[r2SCAN+rVV10] P63/mmc Ti2AlC(0001) on I-42m Ag2ZnSnS4(103): shortest distance across the interface = 2.34 Å, dipole-induced potential shift at the interface = -0.94 eV
[r2SCAN+rVV10 with dielectric-dependent hybrid r2SCAN band edges] tetragonal AlInP2(100) [zincblende (110)] grown on cubic Si(110), fit 3 (remark: not checked against measurements): ΔEv (AlInP2 relative to Si) = -0.69 eV, ΔEc (AlInP2 relative to Si) = 0.58 eV
[r2SCAN+rVV10] PtSeS on PtTeS: binding energy Eb = 15.44 meV Å⁻², interlayer distance = 3.223 Å, interface dipole (ID) = -0.097 eV
[HSE06+SOC] In0.9375Al0.0625As/CdSe on GaSb(110): ΔEv (In0.9375Al0.0625As relative to CdSe) = 0.829 eV, theoretical band gap Eg of In0.9375Al0.0625As = 0.334 eV, theoretical band gap Eg of CdSe = 1.389 eV
[r2SCAN+rVV10] orthorhombic SrCaGe(001) covered by β-Ta2N(10-10) (remark: this method failed a lab check: work of separation): ideal work of separation = 1.96 J/m^2
[r2SCAN+rVV10] RuAl(110) on a CaF2(110) substrate (remark: this method failed a lab check: a work of adhesion's change between two substrates): ideal work of separation = 0.60 J/m^2, work of adhesion Wad (at most 2γ_metal) = 0.60 J/m^2, Young contact angle θY = 141 degrees
[HSE06+SOC] InxGa1−xP (x = 0.5)/GaAs heterojunction (substrate: GaAs0.75P0.25(110)): ΔEc (GaAs relative to In0.5Ga0.5P) = -0.140 eV, ΔEv (In0.5Ga0.5P relative to GaAs) = -0.466 eV, theoretical band gap Eg of In0.5Ga0.5P = 1.984 eV, theoretical band gap Eg of GaAs = 1.378 eV [expt.: the interface of Ga0.5In0.5P with GaAs: conduction band offset = 221 meV (Ga0.5In0.5P's edge is the higher, film, lattice-matched, from well depth fitted to low-temperature absorption spectrum, infrared intersubband absorption); the interface of GaAs with In0.5Ga0.5P: valence band offset = 0.29 eV (GaAs's edge is the higher)]
[r2SCAN+rVV10] chalcopyrite CuAlTe2(110) grown on tetragonal CuInSe2(110): ΔEv (CuAlTe2 relative to CuInSe2) = 0.20 eV
[r2SCAN+rVV10] hexagonal MoN(11-20) covered by zircon-type ZrSiO4(110) (remark: this method missed its lab check): total (electronic + ionic) dielectric constant of the film's bulk phase along the interface normal = 12.5, bulk high-frequency dielectric constant of the film material along the film normal = 3.83
[r2SCAN+rVV10] PdTe2/1L antimonene junction: work per unit area to rigidly separate the interface = 0.446 J/m^2, interlayer distance = 2.74 Å, work function Φ of the contact = 4.806 eV, vacuum level shift on adding the 2D layer = -0.452 eV
[r2SCAN+rVV10] P63/mmc C(0001) on F-43m CdTe(110) (remark: this method failed a lab check: work of separation): ideal work of separation = 0.20 J/m^2
[r2SCAN+rVV10] 1L ZrS2 covered by cubic BaF2(111) (remark: an idealized interface; this method failed its lab check): reciprocal of the relaxed-ion interface capacitance per unit area = 5.4 m²/F, relaxed-ion interfacial contribution to the equivalent oxide thickness = 1.8 Å
[r2SCAN+rVV10] Pt(001) on a CaCO3(10−14) substrate (remark: this method failed a lab check: a work of adhesion's change between two substrates): ideal work of separation = 0.76 J/m^2, work of adhesion Wad (at most 2γ_metal) = 0.76 J/m^2, Young contact angle θY = 134 degrees
[r2SCAN+rVV10 with HSE06 band edges] cubic Y2O3(110) grown on sillenite Bi12SiO20(110): ΔEv (Y2O3 relative to Bi12SiO20) = -0.80 eV
[r2SCAN+rVV10] Pnma SrHfO3(010) on P-6m2 WN(10-12) (remark: this method missed its lab check): total (electronic + ionic) dielectric constant of the film's bulk phase along the interface normal = 29.0, bulk high-frequency dielectric constant of the film material along the film normal = 4.09
[r2SCAN+rVV10 with HSE06 band edges] P42/mnm GeO2(100) on C2/m In2Si2O7(110): ΔEv (GeO2 relative to In2Si2O7) = -1.14 eV, ΔEc (GeO2 relative to In2Si2O7) = -2.17 eV
[r2SCAN+rVV10] Fm-3m KI(100) on I4mm BaSrTi2O6(110) [perovskite (100)]: ideal work of separation = 0.38 J/m^2, shortest distance across the interface = 2.78 Å, dipole-induced potential shift at the interface = 0.17 eV
[r2SCAN with HSE06 band edges] 4H-SiC(0001) with a ScNi2 overlayer (remark: this method failed its lab check): ΦBn = 1.57 eV, ΦBp = 1.56 eV
[r2SCAN+rVV10] triclinic HfZrO4(001) [baddeleyite (001)] covered by cubic PdCu3(100) (remark: this method failed a lab check: work of separation): ideal work of separation = 1.44 J/m^2
[r2SCAN with HSE06 band edges] AlSb(001) with a Ti2Pd3 overlayer (remark: this method failed its lab check): ΦBn = 1.04 eV, ΦBp = 0.53 eV
[HSE06+SOC] AlAs1−xSbx (x = 0.4375)/InxGa1−xAs (x = 0.875) heterojunction (substrate: InP(001)): ΔEc (In0.875Ga0.125As relative to AlAs0.5625Sb0.4375) = -0.993 eV, ΔEv (AlAs0.5625Sb0.4375 relative to In0.875Ga0.125As) = -0.190 eV, theoretical band gap Eg of AlAs0.5625Sb0.4375 = 1.553 eV, theoretical band gap Eg of In0.875Ga0.125As = 0.369 eV
[r2SCAN+rVV10] I4/mcm Ta2Ni(101) on P21/c La2SiO5(10-1): shortest distance across the interface = 2.01 Å, dipole-induced potential shift at the interface = 1.80 eV
[r2SCAN with HSE06 band edges] PtGe on AlN(10-10) (remark: this method failed its lab check): ΦBn = 3.02 eV, ΦBp = 2.59 eV
[r2SCAN+rVV10 with HSE06 band edges] chalcopyrite CuAlTe2(001) grown on orthorhombic PbZrO3(001): ΔEv (CuAlTe2 relative to PbZrO3) = 0.02 eV, ΔEc (CuAlTe2 relative to PbZrO3) = -1.40 eV
[r2SCAN+rVV10] P-1 Nb2Se9(010) on P63/mmc InSe(0001): ideal work of separation = 0.18 J/m^2, shortest distance across the interface = 3.25 Å, dipole-induced potential shift at the interface = -0.04 eV
[r2SCAN+rVV10 with HSE06 band edges] hexagonal Ru(0001) contact to cubic Mg2Ge(111) (remark: this method failed a lab check: a barrier's change between two metals on one substrate): ΦBn = -0.08 eV, ΦBp = 0.50 eV
[r2SCAN+rVV10 with HSE06 band edges] tetragonal AlInP2(100) [zincblende (110)] grown on tetragonal AlInAs2(112) [zincblende (110)], fit 3 (remark: not checked against measurements): ΔEv (AlInP2 relative to AlInAs2) = -0.55 eV, ΔEc (AlInP2 relative to AlInAs2) = 0.24 eV
[r2SCAN+rVV10] Ir(001) on a LiYF4(112) substrate (remark: this method failed a lab check: a work of adhesion's change between two substrates): ideal work of separation = 0.55 J/m^2, work of adhesion Wad (at most 2γ_metal) = 0.55 J/m^2, Young contact angle θY = 148 degrees
[r2SCAN+rVV10 with HSE06 band edges] AuIn2(111)/1L MoS2 junction (remark: this method failed a lab check: a barrier's change between two contacts, against spectra): ΦBn = 0.412 eV, ΦBp = 1.666 eV
[r2SCAN+rVV10] P42/mnm MgF2(110) on Fm-3m CoSi2(110) (remark: this method missed its lab check): total (electronic + ionic) dielectric constant of the film's bulk phase along the interface normal = 5.29, bulk high-frequency dielectric constant of the film material along the film normal = 1.96
[r2SCAN] SiGe(110) with a Pt3Pb overlayer: interfacial energy σ = -2.64 J/m^2
[r2SCAN+rVV10] cubic RuSi(100) covered by A-type Nd2O3(0001): ideal work of separation = 1.81 J/m^2, shortest distance across the interface = 1.72 Å, dipole-induced potential shift at the interface = -1.19 eV